DFT results

Crystal	Space group	Method	Result	expt.
Li4Tb3BiS8 (lithium terbium bismuth sulfide)	R-3m	r2SCAN meta-GGA	Tb 5d electron count per atom (filled states) 1.8; Bi 6s electron count per atom (filled states) 2.0; centroid of the occupied Bi 6s PDOS (E_VBM = 0) -9.48 eV; Bi 6p electron count per atom (filled states) 2.1; S 3p electron count per atom (filled states) 4.9; centroid of the occupied S 3p PDOS (E_VBM = 0) -1.97 eV	-
Sc-Hf-Ni-Ru compound ScHfNiRu	F-43m	r2SCAN meta-GGA	average Bader volume per Sc atom 10.1 Å³; average Bader volume per Hf atom 14.0 Å³; average Bader volume per Ni atom 17.2 Å³; average Bader volume per Ru atom 23.4 Å³	-
C12H20N2OSi	P21	r2SCAN+rVV10 shifted to the HSE06 gap	static refractive index n(0) 1.63; high-frequency dielectric constant 2.66; real refractive index (589 nm) 1.65; long-wavelength birefringence 0.050; 589 nm birefringence 0.054; reciprocal dispersive power 61	-
Y-Mg-Co compound Y4Mg5Co2	P2/m	r2SCAN meta-GGA	Y 4d electron count per atom (filled states) 2.5; DOS-weighted average of E − E_F over occupied Y 4d states -1.51 eV; Co 3d electron count per atom (filled states) 7.9; DOS-weighted average of E − E_F over occupied Co 3d states -1.95 eV	-
Ni-Zn-Ga compound Ni3ZnGa2	P4/mmm	r2SCAN meta-GGA	average Bader volume per Ni atom 12.0 Å³; average Bader volume per Zn atom 11.4 Å³; average Bader volume per Ga atom 11.7 Å³	-
C24H16Br4Cu2FeN8	P-1	HSE06 hybrid DFT	theoretical direct gap E_g^dir 3.16 eV; theoretical band gap with SOC 3.12 eV	-
K6FeBr8 (potassium iron bromide)	I4/mmm	r2SCAN+U+rVV10	ΔE_hull 30 meV/atom; ρ 2.88 g/cm^3	-
La-Fe-Ga compound La8FeGa2	C2/m	r2SCAN meta-GGA	DOS(E_F) 0.80 per eV per atom	-
Ag-Zn-Al compound AgZn3Al3	P63/m	r2SCAN meta-GGA	reflectance (λ = 450 nm) 87 %; reflectance (λ = 550 nm) 87 %; reflectance (λ = 633 nm) 87 %; reflectance (λ = 650 nm) 87 %	-
Sr2RhPd3Ge4	P-4m2	r2SCAN meta-GGA	Ge 4p electron count per atom (filled states) 3.0; DOS-weighted average of E − E_F over occupied Ge 4p states -3.16 eV	-
CaHgSiO4·H2O	Cc	r2SCAN shifted to the HSE06 gap	refractive index (589 nm, nearly ⊥ ab plane) 1.76; n (λ = 589 nm, E at 5° to a) 1.80; b-axis refractive index at 589 nm 1.86	-
BaB4O7	Pmn21	r2SCAN meta-GGA	B–O nearest-neighbor distance 1.41 Å; Ba–O nearest-neighbor distance 2.66 Å	-
Zn3Ga4	R-3	r2SCAN meta-GGA	Zn 3d electron count per atom (filled states) 10; DOS-weighted average of E − E_F over occupied Zn 3d states -7.80 eV; Ga 4s electron count per atom (filled states) 1.4; DOS-weighted average of E − E_F over occupied Ga 4s states -5.76 eV; Ga 4p electron count per atom (filled states) 2.4; DOS-weighted average of E − E_F over occupied Ga 4p states -4.22 eV	-
Sn2Cs3I2Br5	I4/mmm	r2SCAN+rVV10	heat of formation -1.40 eV per atom	-
ScNb2C2 (scandium niobium carbide)	C2/c	r2SCAN meta-GGA	C_abs/V of a small sphere in water (400–700 nm) 17 μm²/μm³; C_abs/V of a small sphere in water (700–1350 nm) 5.9 μm²/μm³	-
Y2Ir3AuGa4	P-4m2	r2SCAN meta-GGA	CIELAB lightness L* 77; color coordinate a* 3; CIELAB b* -3; CIELAB chroma C* 4	-
La4YMg2	R-3m	r2SCAN meta-GGA	unscreened plasma energy of the conduction electrons 2.67 eV; lowest principal unscreened plasma frequency 2.39 eV; lowest-energy plasmon 10.30 eV; plasmonic quality factor −ε_1/ε_2 at 633 nm 0.58; opaque-surface solar absorptance α_sol 34 %; fraction of daylight transmitted by a 10-nm-thick film 24 %	-
C4H8O8V	Aea2	r2SCAN+U+rVV10	heat of formation -1.06 eV per atom	-
ordered Mg0.5Zn0.5O	P3m1	HSE06 hybrid DFT	theoretical VBM–CBM gap 3.59 eV	Mg0.5Zn0.5O (alloy): band gap = 4.5 eV (film)
Zr(NH3)F4	P-1	r2SCAN+rVV10	elastic constant C44 30.6 GPa; elastic constant C55 16.6 GPa; elastic constant C66 29.1 GPa; elastic constant C14 -1.7 GPa; elastic constant C15 -0.2 GPa; elastic constant C16 6.5 GPa	-
Sr-Au-Sn compound Sr4Au3Sn	Pmm2	r2SCAN meta-GGA	density of states at the Fermi level with spin-orbit coupling 0.66 per eV per atom	-
CaMn3N3 (calcium manganese nitride)	P21/m	HSE06 hybrid DFT	theoretical VBM–CBM gap 0.00 eV	-
MgHf2O5 (magnesium hafnium oxide)	Cmcm	r2SCAN meta-GGA	bulk-to-shear modulus ratio 2.33; P-wave velocity V_P 5.91 km/s; shear-wave speed c_s 3.08 km/s; average speed of sound 3.45 km/s; θ_D 434 K; minimum phonon thermal conductivity 1.2 W/m-K	-
C13H14Cl2CoN2	Imm2	r2SCAN+rVV10	ΔE_hull 147 meV/atom; cohesive energy per atom 4.87 eV per atom; ρ 1.75 g/cm^3	-